Computed values

- triclinic Sr15Co2Sc2Ti6O35 (#2): r2SCAN density 5.05 g/cm³, energy above competing phases 15 meV/atom, cohesive energy 5.96 eV/atom